Calculated properties

At the PBEsol level, zinc-blende cadmium monosulfide (at 8 GPa) shows a birefringence Δn (ne − no) of 0.000. In experiments on CdS (P63mc) at ambient pressure, the size of the birefringence is 0.018 (single crystal, at 650 nm).